DFT results

cubic Ba₂InTeO₆ (Fm3̄m) was studied in r²SCAN, where its electrons per atom (filled shells, Te 5s) equals 1.1, its band centre from the Fermi level (filled shells, Te 5s) equals -10.26 eV, its electrons per atom (filled shells, Te 5p) equals 1.4, its band centre from the Fermi level (filled shells, Te 5p) equals -7.70 eV, its electrons per atom (filled shells, O 2p) equals 5.0 and its band centre from the Fermi level (filled shells, O 2p) equals -4.58 eV.
Cs2WBrF6 (C2/m) was studied in r2SCAN+U, where its electron mass (along b) equals 20 m_e.
TiMn4Sn (F-43m) was studied in r²SCAN, where its absorption of a small sphere in water (400 to 700 nm) equals 13 μm²/μm³ and its absorption of a small sphere in water (700 to 1350 nm) equals 3.3 μm²/μm³.
Mo3CrB4 (Amm2) was studied in r²SCAN, where its plasma frequency equals 4.31 eV, its rms Fermi velocity equals 3.80 ×10⁵ m/s, its resistivity times mean free path equals 11.4 ×10⁻¹⁶ Ω m², its lowest plasma frequency equals 4.10 eV, its highest plasma frequency equals 4.51 eV and its resistivity times mean free path along best axis equals 10.7 ×10⁻¹⁶ Ω m².